Calculations on CdZn2Te2S (Cmc21) with HSE06 with spin-orbit coupling where it matters, averaged at 300 K, over all directions yield a direction-averaged hole mass from HSE06 of 0.51 m0.